Calculated properties

La₄Ti₃O₁₂ (space group R3̄, #148)
functional: r2SCAN with independent particles and HSE06's gap, at 589 nm
Δn at 589 nm (for hν < direct E_g): 0.129
refractive index n at 589 nm (below the direct band gap): 2.30

strontium orthogermanate (space group P2₁/c, #14)
functional: r2SCAN with independent particles and HSE06's gap, at 589 nm
Δn at 589 nm (for hν < direct E_g): 0.025
refractive index n at 589 nm (below the direct band gap): 1.78

Mg₃HgTe₄ (space group I4̄2m, #121)
functional: r2SCAN with independent particles and G0W0's gap, at 589 nm
Δn at 589 nm (for hν < direct E_g): 0.020
refractive index n at 589 nm (below the direct band gap): 2.57

barium zinc tungstate (space group Fm3̄m, #225)
functional: r2SCAN with independent particles and HSE06's gap, at 589 nm
Δn at 589 nm (for hν < direct E_g): 0.000
refractive index n at 589 nm (below the direct band gap): 2.18